DFT results

According to DFT (r2SCAN), Mg3CuGa12 (space group P4/mmm) has an intensity reflection coefficient at 450 nm of 86 %, an intensity reflection coefficient at 550 nm of 86 %, an intensity reflection coefficient at 633 nm of 89 % and an intensity reflection coefficient at 650 nm of 90 %.
According to DFT (r2SCAN), YGa₂Al₂ (space group I4/mmm) has an intensity reflection coefficient at 450 nm of 57 %, an intensity reflection coefficient at 550 nm of 58 %, an intensity reflection coefficient at 633 nm of 62 % and an intensity reflection coefficient at 650 nm of 63 %.
At the DFT (r2SCAN) level, Sc₄Cu₂AuZn (space group R-3m) shows an intensity reflection coefficient at 450 nm of 35 %, an intensity reflection coefficient at 550 nm of 37 %, an intensity reflection coefficient at 633 nm of 45 % and an intensity reflection coefficient at 650 nm of 46 %.
According to DFT (r2SCAN), Pt₃Sn₄ (space group R-3m) has an intensity reflection coefficient at 450 nm of 57 %, an intensity reflection coefficient at 550 nm of 53 %, an intensity reflection coefficient at 633 nm of 56 % and an intensity reflection coefficient at 650 nm of 56 %.